## non-crystalline InGaZnO4, In atom (bonded to 6 O; 3.80 Å from the defect) at interstitial H (charge -1; as H on metal; nearest metals In at 1.7 Å, Ga at 2.4 Å, In at 2.6 Å, In at 3.1 Å and In at 3.2 Å)
HSE06 on r2SCAN geometries results
remark: such values missed their lab check, which had only other elements; a learned potential made the glass; usually not the lowest form at this charge
quadrupole coupling C_Q of ¹¹⁵In: -121 MHz